Calculated properties

[HSE06] spinel NiCo2S4, at the r2SCAN equilibrium geometry: areal ballistic conductance for transport normal to the (001) plane = 0.349 ×10¹⁵ S/m², areal ballistic conductance for transport normal to the (110) plane = 0.379 ×10¹⁵ S/m², areal ballistic conductance for transport normal to the (111) plane = 0.393 ×10¹⁵ S/m²
[LAK on r2SCAN geometries] amorphous InGaZnO_x (In/Ga/Zn molar ratio 1/2/1), O atom (bonded to 1 In and 3 Ga; 3.73 Å from the defect) at an O vacancy (charge 0; the missing O was bonded to 1 In and 2 Ga; nearest metals In at 1.6 Å, Ga at 1.7 Å, Ga at 2.1 Å, Ga at 3.5 Å and Ga at 3.7 Å) (remark: such values missed their lab check; a learned potential made the glass): nuclear quadrupole coupling constant C_Q of ¹⁷O = -2.24 MHz
[r2SCAN] Al substituted at the Ta position in non-crystalline Ni50Ta50, sample mean, one value per site (remark: this method missed its lab check; a learned potential made the glass; only 2 sites gave a value; sites were chosen for an easy hop of the host's atom): vacancy-hop activation energy relative to Ta self-diffusion (migration barrier difference minus binding energy) = 0.18 eV
[r2SCAN] amorphous indium-gallium oxide (1:2 In:Ga), O atom (bonded to 3 Ga; 3.99 Å from the defect) at interstitial H (charge -1; as a hydroxyl; nearest metals Ga at 2.4 Å, In at 2.5 Å, In at 2.8 Å, Ga at 2.9 Å and Ga at 3.0 Å) (remark: such values missed their lab check; a learned potential made the glass; it may ionize in a larger cell; metals trap two of the electrons, and in HSE06 such forms are almost never as stable as charge +1): nuclear quadrupole coupling constant C_Q of ¹⁷O = 3.81 MHz, EFG tensor asymmetry = 0.53